Calculated properties

Neutral Nb_Ta in TaNb₃C₂ (space group No. 31) (24-atom cell, from the pure elements) was studied in LDA (remark: doubtful: it includes the strain energy of another functional's geometry), where its formation energy E_f equals 0.16 eV.